* Sc4Se2TeS3, 2D sheet: PBEsol ⟨dNN⟩ 2.588 Å, distance between the outermost atomic planes 6.373 Å, cell parameter a 3.766 Å, unit-cell parameter b 6.504 Å, mean Te–neighbor distance (3 nearest neighbors) 2.795 Å, mean S–neighbor distance (3 nearest neighbors) 2.623 Å
* Te6O11Br2 (Cmcm), neutral oxygen vacancy defect (site 1 of 4), simulation box of 38 atoms: PBE+D3(BJ) calculated largest spacing between adjacent energy levels near the Fermi level 1.898 eV, calculated HOMO-LUMO gap 1.898 eV
* ThPd (Pnma), (001) surface, 8.7 Å film: PBEsol (remark: doubtful) density of states within about 0.2 eV of the Fermi energy 1.114 states/eV per atom
* Al3As2Sb (Imm2): LDA (remark: doubtful: it includes the strain energy of another functional's geometry) enthalpy of formation -0.34 eV atom⁻¹
* rock-salt SnTe (Fm-3m), neutral tellurium vacancy defect, Te-rich environment, 32 atoms per supercell: AM05 (remark: doubtful: it includes the strain energy of another functional's geometry) ΔEf 1.79 eV
* GeSSe (P3m1): r2SCAN (remark: doubtful: it includes the strain energy of another functional's geometry) enthalpy of formation -0.18 eV atom⁻¹
* As2S3 (P-1): PBE+D3(BJ) calculated energy gap 1.57 eV [measured: As2S3 (amorphous): optical gap = 2.27 eV]
* TiNb2MoSi8 (C222), neutral Nb vacancy, 24-atom cell, from the pure elements: PBE (remark: doubtful: it includes the strain energy of another functional's geometry) ΔEf 2.98 eV
* CoSbS (P2_13), (001) facet, 8.6 Å thick: LDA (remark: doubtful: it includes the strain energy of another functional's geometry) γ_surf 1.28 J m⁻²
* GeAsSe, neutral germanium vacancy defect (site 2 of 2) in a sheet, simulation box of 24 atoms: PBE IP 5.12 eV
* CdSbS2Cl (Pnma), selenium at the chlorine position, doped with 12.5% selenium: PBE cell parameter a 9.657 Å, unit-cell parameter b 3.946 Å, unit cell dimension c 12.91 Å, average bond length at the dopant site (2 nearest neighbors) 2.677 Å, ΔV_atom/V_atom 0.153 %
* InGa2Al2As5 (Imm2), (010) facet, 8.1 Å thick: RPBE IP 4.84 eV